Calculated properties

| crystal | space group | system | theory | remark | result |
|---|---|---|---|---|---|
| near-interface Si dangling bond backed by three Si, HfO<sub>2</sub> on Si(001) | - | 0.6 Å into the Si from interface 1, the upper (001) face of Si against HfO2, total charge 0, reaction: Si-H + NH3 → Si-NH2 + H2 | r²SCAN | one path at one site in one model; the bonds that change differ from those named; not checked against measurements | forward energy barrier 0.35 eV; reverse energy barrier 0.54 eV; energy of the final state relative to the initial state -0.20 eV |
| Si(111), with one H on each top Si atom | - | etch step (*Si)GeF3 → *SiF + GeF2(g) (GeF2 leaving), 1.15 nm² cell | RPBE//r²SCAN+rVV10 | r2SCAN+rVV10 missed its lab check on barriers | activation energy E<sub>a</sub> 1.02 eV |
| halite-type ZnO with manganese replacing 25% of the host cations | - | fully relaxed, single Zn<sub>36</sub>Mn<sub>12</sub>O<sub>48</sub> SQS | r²SCAN+rVV10 | - | mean atomic charge of Zn from Bader analysis 1.32 e; mean atomic charge of Mn from Bader analysis 1.48 e; mean atomic charge of O from Bader analysis -1.36 e |
| P21/c HfO<sub>2</sub> with 6.25% of the cations replaced by Ho, charge-balanced by O vacancies at 1.56% site concentration | - | fully relaxed, single Hf<sub>30</sub>Ho<sub>2</sub>O<sub>63</sub> SQS | r²SCAN+rVV10 | - | mass density 9.997 g/cm^3; effective IR-active phonon frequency 342 1/cm |
| Ga<sub>2</sub>O<sub>3</sub> in the amorphous state | - | Ga atom (bonded to 5 O; to 4 O without the defect; 2.63 Å from the defect) at interstitial H (charge -1; as H on metal; nearest metals Ga at 1.7 Å, Ga at 1.8 Å, Ga at 2.6 Å, Ga at 2.9 Å and Ga at 3.2 Å) | r²SCAN | such values missed their lab check; a learned potential made the glass; usually not the lowest form at this charge | gallium-71 quadrupolar coupling C_Q 12.9 MHz; asymmetry parameter of the nuclear quadrupole interaction 0.83 |
| rutile (titanium dioxide) | - | defect pair of Mg incorporated on the Ti sublattice and the H interstitial, charge -1, atom: O with 1 H at 0.98 Å, 1 Mg at 2.07 Å and 2 Ti at 2.09 Å, 1.0 Å from the defect | r²SCAN ΔSCF | such values missed their lab check | O 1s BE shift vs. pristine crystal 1.53 eV; initial-state contribution to the O 1s core-level shift relative to the perfect crystal 0.39 eV; final-state relaxation contribution to the O 1s BE shift from the perfect-lattice value 1.14 eV |
| germanium | - | defect pair of substitutional Bi and substitutional P, total magnetic moment 1 μB for q = +1 and 0 μB for q = 0 | HSE06 | one charge is never the lowest (negative U); it has rearranged away from the named sites; one vibration describes it poorly; such barriers missed their lab check, and real ones can be far lower | classical barrier to hole trapping by the defect in charge state 0, from configuration-coordinate curves 0.12 eV |
| short-circuited W(110)/Pca2_1-HfO<sub>2</sub>(001)/W(110) heterostructure | - | 8 cation planes thick, bcc W strained to fit the film, abrupt single-domain model, polarization counted from cubic fluorite, with 1/2 H added for each outermost cation at its top interface, polarized toward the top interface | TASK on r²SCAN+rVV10 geometries | not checked against measurements | shift in the top-electrode electron injection barrier, referenced to the stoichiometric interface -0.18 eV |
| monoclinic HfO2 | P21/c | N on O's site next to interstitial Li, charge -1, spin 1/2, on the O site with 4 Hf at a mean 2.20 Å, about C1 symmetry, nucleus: Hf with 6 O at 2.07 to 2.30 Å, 1 N at 2.16 Å and 1 Li at 2.68 Å, 3.34 Å from the atom with the most spin | r²SCAN on HSE06 geometries | hardly checked against measurements for such a metal; this charge is never the stable one; the orbital term is left out, and may be large; the isotropic part lacks core polarization | Hf-177 isotropic HFCC -15.6 MHz; ¹⁷⁷Hf anisotropic hyperfine parameter b (A∥ = a + 2b) 4.16 MHz |
| cyclo[CH<sub>2</sub>CH<sub>2</sub>CH<sub>2</sub>CH<sub>2</sub>CH<sub>2</sub>CH<sub>2</sub>CH<sub>2</sub>CH]/η2-CuAl(001), Al/Cu termination, axes b < c < a | - | - | RPBE//rev-vdW-DF2 | the same calculation in rev-vdW-DF2 missed its lab check | formation energy ΔE<sub>f</sub> with respect to gaseous CH<sub>4</sub> and H<sub>2</sub> 7.42 eV |
| an O dangling bond (backed by two Al) near the interface of amorphous Al2O3 on monolayer MoS2 | - | 1.6 Å into the amorphous Al2O3 from interface 1, total charge 0, reaction: O-H + H′2 → O-H′ + HH′ | HSE06+D3(BJ) | one path at one site in one model; an end point may not be fully relaxed; the path dips below its start; not checked against measurements | initial-state energy relative to the isolated neutral passivated site and gas-phase H<sub>2</sub> -0.15 eV |
| cassiterite (tin dioxide) | - | P incorporated on the O sublattice, q = +3, P displaced from the lattice site on relaxation, similar to a vacancy–interstitial complex | r²SCAN + T-matrix | not checked against measurements; the defect's scattering is probably a little low; a charged defect's resonance can depend on the cell's size | lowest resonant phonon-scattering frequency, sharp or broad, from the scattering phase shifts 2.1 THz |